DFT results

1. amorphous GeSe, reaction Ge-Ge + H2O → Ge-OH + H-Ge of one molecule with one Ge-Ge bond, at one 2.56 Å bond picked as typical, with the attacked Ge bonded to 1 Se and 2 Ge, and the leaving Ge to 1 Se and 3 Ge at angles of 98°, 128° and 132° to the bond: r²SCAN+rVV10 (remark: not checked against measurements; a learned potential made the glass; other bonds change too; includes a lasting rearrangement of the glass) initial-state energy (molecule next to the bond) referenced to the free gas and the bare glass -0.11 eV
2. glassy GeS$_{2}$, reaction Ge-S + H2 → Ge-H + H-S of one molecule with one Ge-S bond, for cleavage of one 2.33 Å bond selected for a low transition-state energy, where the attacked Ge has 4 S neighbors and the departing S has 3 Ge neighbors, with angles of 76° and 81° to the bond at that S: PBE0-D3(BJ) on r²SCAN+rVV10 geometries (remark: not checked against measurements; a learned potential made the glass) initial-state energy (molecule next to the bond) referenced to the free gas and the bare glass -0.08 eV
3. glassy As$_{2}$Se$_{3}$, reaction Se-Se + H2 → Se-H + H-Se of one molecule with one Se-Se bond, one 2.37 Å site chosen for a low transition-state energy, attacked Se having 1 Se and 1 As nearest neighbours, leaving Se having 1 Se and 1 As, at an angle of 86° to the bond: PBE0-D3(BJ) on r²SCAN+rVV10 geometries (remark: not checked against measurements; a learned potential made the glass) initial-state energy (molecule next to the bond) referenced to the free gas and the bare glass -0.04 eV
4. glassy GeSe$_{2}$, reaction Se-Se + H2S → Se-SH + H-Se of one molecule with one Se-Se bond, at one 2.34 Å bond picked for a low transition state and for a low product, with the attacked Se bonded to 1 Se and 1 Ge, and the leaving Se to 1 Se and 1 Ge at an angle of 101° to the bond: r²SCAN+rVV10 (remark: not checked against measurements; a learned potential made the glass; counted from a lower form of the glass) initial-state energy (molecule next to the bond) referenced to the free gas and the bare glass -0.48 eV
5. amorphous silicon oxycarbide with 9% C and no H (modelled as Si42C10O64), reaction Si-O + CH3OH → Si-OCH3 + H-O of one molecule with one Si-O bond, at one 1.67 Å bond picked for a low transition state, with the attacked Si bonded to 4 O, and the leaving O to 2 Si at an angle of 158° to the bond: r²SCAN+rVV10 (remark: not checked against measurements; the glass is a bond-switching model; other bonds change too) initial-state energy (molecule next to the bond) referenced to the free gas and the bare glass -1.14 eV
6. amorphous SiOCN with 11 at.% H (Si$_{40}$O$_{40}$N$_{18}$C$_{10}$H$_{14}$ model), reaction Si-C + H2S → Si-SH + H-C of one molecule with one Si-C bond, one Si–C site (2.03 Å) chosen for a low transition state, Si attacked and bonded to 1 O, 1 N and 2 C, C leaving and bonded to 4 Si at 99°, 115° and 116° to the bond: r²SCAN on r²SCAN+rVV10 geometries (remark: not checked against measurements; the glass is a bond-switching model) initial-state energy (molecule next to the bond) referenced to the free gas and the bare glass -0.25 eV
7. glassy CaMgSi$_{2}$O$_{6}$, reaction Ca-O + H2 → Ca-H + H-O of one molecule with one Ca-O bond, at one 2.45 Å bond picked for a low product, with the attacked Ca bonded to 5 O, and the leaving O to 1 Si, 1 Mg and 1 Ca at angles of 98° and 137° to the bond: r²SCAN on r²SCAN+rVV10 geometries (remark: not checked against measurements; a learned potential made the glass; other bonds change too; the search is unsure in glasses with a metal) initial-state energy (molecule next to the bond) referenced to the free gas and the bare glass 0.28 eV
8. silicon-rich amorphous SiN:H network in which H makes up 13% of the atoms (Si$_{52}$N$_{56}$H$_{16}$ cell), reaction Si-H + NH3 → Si-NH2 + H2 of one molecule with one Si-H bond, for one reaction site picked to give a low-energy transition state, where H bonded to 1 Si is displaced from Si bonded to 2 H and 2 N, breaking a 1.49 Å bond: r²SCAN on r²SCAN+rVV10 geometries (remark: not checked against measurements; the glass is a bond-switching model) initial-state energy (molecule next to the bond) referenced to the free gas and the bare glass 0.02 eV
9. glassy Nb$_{2}$O$_{5}$, reaction Nb-O + H2 → Nb-H + H-O of one molecule with one Nb-O bond, for cleavage of one 3.99 Å bond selected for a low transition-state energy, where the attacked Nb has 6 O neighbors and the departing O has 2 Nb neighbors, with angles of 55° and 167° to the bond at that O: PBE0-D3(BJ) on r²SCAN+rVV10 geometries (remark: not checked against measurements; a learned potential made the glass; other bonds change too; the search is unsure in glasses with a metal; counted from a lower form of the glass) initial-state energy (molecule next to the bond) referenced to the free gas and the bare glass -0.08 eV
10. Si$_{44}$O$_{66}$ model of amorphous SiOₓ with x = 1.5, reaction Si-O + H2 → Si-H + H-O of one molecule with one Si-O bond, single typical site: bond length 1.6 Å, Si under attack with 4 O neighbors, departing O with 2 Si neighbors and a bond angle of 156°: rev-vdW-DF2 on r²SCAN+rVV10 geometries (remark: not checked against measurements; the glass is a bond-switching model) initial-state energy (molecule next to the bond) referenced to the free gas and the bare glass 0.25 eV
11. glassy Si$_{4}$O$_{5}$N$_{2}$, reaction Si-N + HBr → Si-Br + H-N of one molecule with one Si-N bond, one 1.75 Å Si-N bond singled out for a low TS, attacked Si center bearing 2 O and 2 N, outgoing N attached to 3 Si with its other bonds 115° and 129° from the one that breaks: rev-vdW-DF2 on r²SCAN+rVV10 geometries (remark: not checked against measurements; a learned potential made the glass) initial-state energy (molecule next to the bond) referenced to the free gas and the bare glass -0.39 eV
12. glassy Na$_{2}$Si$_{2}$O$_{5}$, reaction Na-O + NH3 → Na-NH2 + H-O of one molecule with one Na-O bond, at a representative 2.24 Å Na–O bond, with the attacked Na coordinated by 5 O, and the leaving O by 1 Si and 3 Na at 86°, 116° and 120° to that bond: rev-vdW-DF2 on r²SCAN+rVV10 geometries (remark: not checked against measurements; a learned potential made the glass; other bonds change too; the search is unsure in glasses with a metal; includes a lasting rearrangement of the glass) initial-state energy (molecule next to the bond) referenced to the free gas and the bare glass 0.34 eV
13. glassy SrTiO$_{3}$, reaction Ti-O + NH3 → Ti-NH2 + H-O of one molecule with one Ti-O bond, one representative 1.83 Å bond forming angles of 90°, 94° and 129° at O, with 5 O ligands on the attacked Ti and 2 Ti and 2 Sr on the leaving O: PBE0-D3(BJ) on r²SCAN+rVV10 geometries (remark: not checked against measurements; a learned potential made the glass; other bonds change too; the search is unsure in glasses with a metal) initial-state energy (molecule next to the bond) referenced to the free gas and the bare glass 0.53 eV
14. glassy ZnSnO$_{3}$, reaction Zn-O + H2 → Zn-H + H-O of one molecule with one Zn-O bond, for one 2.07 Å Zn–O bond chosen for a low-energy transition state, attacked Zn bonded to 4 O, leaving O bonded to 3 Zn and 1 Sn at 97°, 111° and 125° to that bond: r²SCAN on r²SCAN+rVV10 geometries (remark: not checked against measurements; a learned potential made the glass; other bonds change too; the search is unsure in glasses with a metal; includes a lasting rearrangement of the glass) initial-state energy (molecule next to the bond) referenced to the free gas and the bare glass 0.55 eV
15. a-SiCN:H (21 at.% H, Si$_{46}$N$_{32}$C$_{26}$H$_{28}$), reaction Si-C + H2 → Si-H + H-C of one molecule with one Si-C bond, reaction at Si having 3 Si–N and 1 Si–C bonds, cleaving a representative 1.96 Å bond to C that is 4-fold coordinated by Si at 111°, 122° and 127° to the cleaved bond: r²SCAN on r²SCAN+rVV10 geometries (remark: not checked against measurements; the glass is a bond-switching model; this glass's gap and easiest reactions may be those of defects) initial-state energy (molecule next to the bond) referenced to the free gas and the bare glass 0.21 eV
16. amorphous Hf2Si2O5N2, reaction Si-O + NH3 → Si-NH2 + H-O of one molecule with one Si-O bond, at one 1.61 Å bond picked for a low product, with the attacked Si bonded to 3 O and 1 N, and the leaving O to 1 Si and 1 Hf at an angle of 97° to the bond: r²SCAN on r²SCAN+rVV10 geometries (remark: not checked against measurements; a learned potential made the glass; other bonds change too; the search is unsure in glasses with a metal) initial-state energy (molecule next to the bond) referenced to the free gas and the bare glass 0.06 eV
17. amorphous InGaZnO4, reaction In-O + H2 → In-H + H-O of one molecule with one In-O bond, at one 2.2 Å bond picked for a low transition state, with the attacked In bonded to 5 O, and the leaving O to 2 Zn and 2 In at angles of 103°, 104° and 105° to the bond: rev-vdW-DF2 on r²SCAN+rVV10 geometries (remark: not checked against measurements; a learned potential made the glass; other bonds change too; the search is unsure in glasses with a metal; includes a lasting rearrangement of the glass) initial-state energy (molecule next to the bond) referenced to the free gas and the bare glass 1.03 eV
18. glassy MgSiO$_{3}$, reaction Mg-O + H2 → Mg-H + H-O of one molecule with one Mg-O bond, single representative site, r(Mg–O) = 1.99 Å, 5 O on the attacked Mg, 1 Si + 2 Mg on the leaving O, angles to the bond 121°/145°: rev-vdW-DF2 on r²SCAN+rVV10 geometries (remark: not checked against measurements; a learned potential made the glass; the search is unsure in glasses with a metal) initial-state energy (molecule next to the bond) referenced to the free gas and the bare glass 0.30 eV
19. glassy Al$_{3}$O$_{3}$N, reaction Al-O + NH3 → Al-NH2 + H-O of one molecule with one Al-O bond, single representative site, d(Al–O) = 1.86 Å, attacked Al coordination: 5 O + 1 N, leaving O coordination: 3 Al, ∠Al–O–Al = 129° and 140° to the breaking bond: rev-vdW-DF2 on r²SCAN+rVV10 geometries (remark: not checked against measurements; a learned potential made the glass; other bonds change too; the search is unsure in glasses with a metal; includes a lasting rearrangement of the glass) initial-state energy (molecule next to the bond) referenced to the free gas and the bare glass 2.18 eV
20. amorphous SiO2 with one OH group to six Si (modelled as Si36O75H6), reaction Si-O + HBr → Si-Br + H-O of one molecule with one Si-O bond, at one 1.64 Å bond picked for a low transition state, with the attacked Si bonded to 4 O, and the leaving O to 2 Si at an angle of 125° to the bond: rev-vdW-DF2 on r²SCAN+rVV10 geometries (remark: not checked against measurements; the glass is a bond-switching model) initial-state energy (molecule next to the bond) referenced to the free gas and the bare glass -0.44 eV
21. amorphous Y2O3, reaction Y-O + H2 → Y-H + H-O of one molecule with one Y-O bond, at one 2.32 Å bond picked for a low transition state, with the attacked Y bonded to 6 O, and the leaving O to 3 Y at angles of 96° and 131° to the bond: r²SCAN+rVV10 (remark: not checked against measurements; a learned potential made the glass; other bonds change too; the search is unsure in glasses with a metal) initial-state energy (molecule next to the bond) referenced to the free gas and the bare glass 0.16 eV
22. SiO$_{2}$ (amorphous, low density), reaction Si-O + H2 → Si-H + H-O of one molecule with one Si-O bond, single typical site: bond length 1.61 Å, Si under attack with 4 O neighbors, departing O with 2 Si neighbors and a bond angle of 146°: r²SCAN+rVV10 (remark: not checked against measurements; the glass is a bond-switching model) initial-state energy (molecule next to the bond) referenced to the free gas and the bare glass -0.10 eV
23. glassy Zn$_{2}$SiO$_{4}$, reaction Zn-O + HF → Zn-F + H-O of one molecule with one Zn-O bond, single representative site, r(Zn–O) = 2.05 Å, 4 O on the attacked Zn, 1 Si + 2 Zn on the leaving O, angles to the bond 104°/116°: PBE0-D3(BJ) on r²SCAN+rVV10 geometries (remark: not checked against measurements; a learned potential made the glass; the search is unsure in glasses with a metal) initial-state energy (molecule next to the bond) referenced to the free gas and the bare glass -0.13 eV